DFT results

phosphorus trichloride (space group P-1) by GW (G0W0 from PBE) → calculated E_g^dir 6.000 eV
Hf2 Se4 Ta1 Te2 (space group P3m1), uniaxially strained by -0.5% along [1-100] by v2-sregTM → calculated energy gap 0.0 eV
MoPd5 (space group P-62m) by HSE06 → mean atomic volume 15 A^3/atom
S1 Se1 Te2 Zr2 (space group Imm2) by N12 → mean atomic volume 28 A^3/atom
Al2 Ga1 N4 Sc1 (space group Cmmm), uniaxially strained by -1.2% along [100] by PBEsol → mean atomic volume 9 A^3/atom
Pd1 Pt1 (space group P-6m2) by HSE06 → mean atomic volume 15 A^3/atom
Ca1 Ga3 Li1 Ru1 (space group R3m) by HSE06 (remark: without LO-TO splitting) → highest Γ-point phonon frequency 360 1/cm
rutile-type ruthenium(IV) oxide, (001) plane strained biaxially by -2.25%, remaining dimensions unchanged by PBEsol → average DOS within approximately ±0.2 eV of the Fermi level 0.536 states/eV per atom, strain energy 20.23 meV per atom, average in-plane normal stress (+ tensile, − compressive) -14.74 GPa
C1 Ca2 (space group Fm-3m) by PET-OMat-S (machine-learned potential) (remark: without LO-TO splitting) → highest Γ-point phonon frequency 277 1/cm
AgHBrI (space group Pm) by PET-MAD-S 1.6 (machine-learned potential) → ΔE_f -0.3 eV per atom
Ba2 P1 (space group Fm-3m) by HSE06 → ΔE_f -0.9 eV per atom
Ge4 Hf1 Ni2 Ti1 (space group P4mm), 10 GPa by PET-OMat-S (machine-learned potential) → lowest q = 0 optical phonon frequency ν_opt (minus sign if imaginary) 100.9 1/cm
La5 O12 Si2 (space group C2/m) by SevenNet-0 (machine-learned potential) → ΔE_f -3.1 eV per atom
Al2 Ba1 Ga2 O8 Sr1 (space group P-3), (0001) plane strained biaxially by -0.5% by HSE06+BSE → 589 nm refractive index with excitonic contributions included 1.853
La2 P2 Pd1 Pt1 (space group P-6m2) by r2SCAN → bulk resistivity at room temperature 49 μΩ-cm
Ga3 P1 Sb2 (space group Pmm2) by HSE06 → calculated energy gap 0.6 eV